Calculations on a S-for-O substitution next to N at an interstitial site in monoclinic hafnia with r²SCAN (remark: S_O–N_i(+6) may not be converged; S_O–N_i can rearrange into a lower defect; N_i can rearrange into a lower defect; a level of S_O–N_i may be missing) yield an Eb for S_O⁺⁴ + Nᵢ⁺² ⇌ (S_O-Nᵢ)⁺⁶ (positive if bound) of -0.93 eV.